First-principles data

alpha-Al2O3 in R-3c, No. 167, Cu_Al, charge 0, spin 1, about C3 symmetry, nucleus: Al with 6 O at 1.84 to 1.98 Å, 3.24 Å from the atom with the most spin, mean of 3 alike / HSE06 hybrid DFT (remark: the isotropic part lacks core polarization) / isotropic ²⁷Al hyperfine coupling a: -1.71 MHz / axial ²⁷Al hyperfine coupling b (A∥ = a + 2b): 0.48 MHz